formula, symmetry, case, method, remark, result
Pt2Si, I4/mmm, "free-standing 1.65 nm thick (101) film, 15 atomic layers, both faces Pt-terminated and cut 0.82 Å above the next Si layer", r²SCAN, -, DOS at E_F 0.277 states/(eV atom)
scandium trialuminide, "Pm3̄m, No. 221", "isolated [100] nanowire with a diameter of 2.53 nm, made, 120 atoms per repeat, as Al90Sc30", RPBE on rescaled r2SCAN geometries, -, DOS at E_F 0.364 states/(eV atom)
dinickel silicide, "Pnma, No. 62", "isolated [010] nanowire with a diameter of 1.05 nm, made, 30 atoms per repeat, as Ni20Si10", PBEsol on rescaled r2SCAN geometries, "functionals differ widely on its moments; its moments gain little, and may vanish with more k-points", DOS at E_F 0.694 states/(eV atom)
amorphous Ti60N15O25, -, melt-quenched, r2SCAN on PBEsol geometries, a learned potential made the glass, density of states at the Fermi energy N(E_F) 0.57 states/(eV atom)
ruthenium monosilicide, "Pm3̄m, No. 221", "isolated [110] nanowire with a diameter of 0.96 nm, made, 24 atoms per repeat, as Ru12Si12", r²SCAN, -, DOS at E_F 0.326 states/(eV atom)
NiSi, Pnma, "free-standing 3 nm thick (010) film, 18 atomic layers, with 3.5 H atoms/nm² adsorbed in an ordered layer on the top face", RPBE on rescaled r2SCAN geometries, -, DOS at E_F per conductor atom 0.298 states/(eV atom)
tungsten monocarbide, "P6̄m2, No. 187", "freestanding 1.28-nm-thick (0001)-oriented thin film, 9 atomic layers, both faces W-terminated, with 6.8 Cl atoms/nm² adsorbed in an ordered layer on the top face", PBEsol on rescaled r2SCAN geometries, -, DOS at E_F per conductor atom 0.248 states/(eV atom)
ruthenium metal, "P6₃/mmc, No. 194", "nickel atoms randomly occupying ruthenium lattice sites, 12.0 per 100 lattice sites", GGA-PBEsol, -, DOS at E_F 0.89 states/(eV atom)
CoSi, P213, "free-standing 1.32 nm diameter [111] nanowire, 98 atoms per repeat, as Co49Si49", PBEsol on rescaled r2SCAN geometries, -, DOS at E_F 0.619 states/(eV atom)
Ti₄₅Al₃₀O₂₅ with an amorphous structure, -, melt-quenched, r2SCAN on PBEsol geometries, a learned potential made the glass, density of states at the Fermi energy N(E_F) 0.57 states/(eV atom)
titanium disilicide, "Fddd, No. 70", "freestanding 1.24-nm-thick (111)-oriented thin film, with a the shortest axis and c the longest, 20 atomic layers, both faces Si-terminated and cut 0.28 Å above the next Si layer, with 4.4 N atoms/nm² adsorbed in an ordered layer on the top face", r²SCAN, -, DOS at E_F per conductor atom 0.408 states/(eV atom)
molybdenum, "Im3̄m, No. 229", "fluorine atoms randomly occupying molybdenum lattice sites, 3.0 per 100 lattice sites", r2SCAN on PBEsol geometries, many defects may have changed form on relaxing, DOS at E_F 0.55 states/(eV atom)
tantalum mononitride, "P6̄m2, No. 187", "freestanding 1.3-nm-thick (0001)-oriented thin film, 9 atomic layers, both faces Ta-terminated, with 6.7 Cl atoms/nm² adsorbed in an ordered layer on the top face", PBEsol + non-self-consistent spin-orbit coupling on rescaled r2SCAN geometries, a slightly lower magnetic state may exist, DOS at E_F per conductor atom 0.213 states/(eV atom)
OsAl, Pm-3m, "free-standing 0.57 nm diameter [111] nanowire, 10 atoms per repeat, as Al5Os5", RPBE on rescaled r2SCAN geometries, partly reconstructed from the ideal cut; functionals differ widely on its moments, DOS at E_F 0.648 states/(eV atom)
Ir₆₅Ta₃₅ with an amorphous structure, -, melt-quenched, r2SCAN on PBEsol geometries, a learned potential made the glass, density of states at the Fermi energy N(E_F) 0.57 states/(eV atom)
amorphous Ta45N30O25, -, melt-quenched, r2SCAN on PBEsol geometries, a learned potential made the glass, density of states at the Fermi energy N(E_F) 0.25 states/(eV atom)
Ir, Fm-3m, "free-standing 5.12 nm thick (111) film, 23 atomic layers", RPBE on rescaled r2SCAN geometries, -, DOS at E_F 1.03 states/(eV atom)
rhenium, "P6₃/mmc, No. 194", "freestanding 2.9-nm-thick (0001)-oriented thin film, 13 atomic layers", r²SCAN, a lower magnetic state may have been missed, DOS at E_F 0.699 states/(eV atom)
elemental silver, "Fm3̄m, No. 225", "freestanding 0.71-nm-thick (111)-oriented thin film, 3 atomic layers, with 6.9 H atoms/nm² adsorbed in an ordered layer on the top face", r²SCAN, the adsorbed layer is unstable against desorbing as molecules, DOS at E_F per conductor atom 0.228 states/(eV atom)
AlIr, "Pm3̄m, No. 221", "chlorine atoms randomly occupying iridium lattice sites, 11.8 per 100 lattice sites, or 24% of the Ir sites", LDA on PBEsol geometries, "the lattice partly rebuilt itself on relaxing; a cell changed shape, which a film might not allow; not fully relaxed", DOS at E_F 0.25 states/(eV atom)
titanium monosilicide, "Pnma, No. 62", "titanium atoms randomly occupying silicon lattice sites, 12.0 per 100 lattice sites, or 24% of the Si sites, begun with parallel moments", GGA-PBEsol, "the lattice partly rebuilt itself on relaxing; a cell changed shape, which a film might not allow; relaxed without spin", DOS at E_F 0.81 states/(eV atom)
Co, P63/mmc, "free-standing 1.19 nm diameter [10-10] nanowire, 46 atoms per repeat", RPBE on rescaled PBEsol geometries, a lower magnetic state may have been missed, DOS at E_F 0.970 states/(eV atom)
amorphous Cu2Al3, -, melt-quenched, r2SCAN on PBEsol geometries, a learned potential made the glass, density of states at the Fermi energy N(E_F) 0.29 states/(eV atom); energy per atom above the P3̄m1 crystal 0.111 eV atom⁻¹
tantalum metal, "Im3̄m, No. 229", "silver atoms randomly occupying tantalum lattice sites, 6.0 per 100 lattice sites", LDA on PBEsol geometries, -, DOS at E_F 1.1 states/(eV atom)
tantalum monocarbide, "Fm3̄m, No. 225", "isolated [100] nanowire with a diameter of 0.76 nm, made, 18 atoms per repeat, as Ta9C9", PBEsol + non-self-consistent spin-orbit coupling on rescaled r2SCAN geometries, -, DOS at E_F 0.267 states/(eV atom)